Computed values

* thermal ALD of Ni on Ni(111) from Ni(dmap)2, then O2, then CH3OH, doses: 10 Pa for 2 s then 100 Pa for 10 s then 100 Pa for 10 s, with 5 s purges, dmap: 1-dimethylamino-2-propoxide: a mean-field microkinetic model on RPBE//rev-vdW-DF2 (worse than guessing on published processes) (remark: this model missed its lab check; the model has no sink for the precursor's carbon, so any that stays limits growth; saturation is unsure, as dense layers rebuild the surface; no growth of Ni, with solid NiO favoured; that may be false, as this functional puts deposition too far uphill) net Ni deposition per ALD cycle at 100 °C 0.00 atoms/nm², net Ni deposition per ALD cycle at 200 °C 0.00 atoms/nm²
* AB-type thermal ALD of NiSi on the Ni/Si-terminated (111) face of NiSi (A = CpNi(allyl), B = SiH₃N(CH₃)₂), doses: 10 Pa for 2 s then 100 Pa for 10 s, with 5 s purges: a mean-field microkinetic model on r2SCAN+rVV10//rev-vdW-DF2 (worse than guessing on published processes) (remark: this model missed its lab check; the model has no sink for the precursor's carbon, so any that stays limits growth; no growth of NiSi, with solid Si3N4 favoured; that may be false, as this functional puts deposition too far uphill) net Ni deposition per ALD cycle at 200 °C 0.0079 atoms/nm², net Si deposition per ALD cycle at 200 °C 0.016 atoms/nm²
* thermal ALD of Ni2Si on Ni-terminated δ-Ni2Si(100) (axes b < a < c) from Ni(dmap)2, then Si2H6, doses: 10 Pa for 2 s then 100 Pa for 10 s, with 5 s purges, dmap: 1-dimethylamino-2-propoxide: a mean-field microkinetic model on rev-vdW-DF2 (worse than guessing on published processes) (remark: this model missed its lab check; growth from the precursor alone may be false; the model has no sink for the precursor's carbon, so any that stays limits growth; saturation is unsure, as dense layers rebuild the surface; no growth of Ni2Si, with solid SiO2 favoured; that may be false, as this functional puts deposition too far uphill; not yet steady) net Ni deposition per ALD cycle at 200 °C 0.00 atoms/nm², net Si deposition per ALD cycle at 200 °C 0.0058 atoms/nm²